DFT results

crystal; space group; case; method; remark; surface energy [J/m2]
TiNbRu2; P4/mmm; (110)-oriented surface, 10.8 Å film; r2SCAN+D3(BJ)-ATM+SOC; doubtful: it includes the strain energy of another functional's geometry; 2.7
ScHf4Rh5; P4/mmm; (101)-oriented surface, 6.3 Å film; HSE06; doubtful: it includes the strain energy of another functional's geometry; 2.1
LiLaAg2P2; P-3m1; (10-10)-oriented surface, 7.4 Å film; PET-OMAD-S (machine-learned potential); -; 1.1
Ti2NbRu6Al3; P-3m1; (10-10)-oriented surface, 3.7 Å film; rev-vdW-DF2; doubtful: it includes the strain energy of another functional's geometry; 2.9